First-principles data

HSE06 ΔSCF on r²SCAN+rVV10 geometries gives a surface Hf atom (bonded to 4 O and 2 F, and to F of the adsorbate; 1.0 Å below the adsorbate-free surface's top heavy atom) beside intact adsorbed SiF4 on fluorinated monoclinic HfO₂(001) with 7.6 × 10¹⁴ bridging F atoms/cm² (areal coverage of 0.95 per square nanometer) (remark: its lab check passed, but had no case like this; one of several forms of this termination; the surface is metastable, as it has a lower form; its calibration, in a metal, may not carry over; at best metastable, as a reacted form is lower; less sure for a transition metal in a compound) a Hf 4f7/2 BE (vs. E_vac of the adsorbate-free surface, one-point calibration to experiment) of 23.52 eV.